Computed values

formula & system & functional & remark & result \\
\hline
H-covered Si(111) with one adatom bound to each topmost Si & etch step (*Si)3Si• + Br2(g) → (*Si)3SiBr + Br(g) (the dangling bond taking Br from Br2), 1.15 nm² surface cell & HSE06-D3(BJ)//r2SCAN+rVV10 with a ωB97M-V cluster correction & r2SCAN+rVV10 missed its lab check on barriers; a lower path may exist; its electronic state is in doubt; no saddle was found; semilocal DFT tends to lower or remove radicals' barriers & ΔE_overall (maximum of later-state minus earlier-state energy, incl. desorption) 0.29 eV \\
α-cristobalite SiO2(101) with 4.9 single silanols per nm² & reaction O-H* + SiMe2(NMe2)2 → O-SiMe2(NMe2)* + HNMe2 (first ligand exchange), 1.63 nm² cell & HSE06-D3(BJ)//r2SCAN+rVV10 & r2SCAN+rVV10 missed its lab check on barriers; a higher saddle may lie on the way; includes a rearrangement after desorption & ΔE‡_overall, largest rise from any state to a subsequent one, desorption step included 0.59 eV \\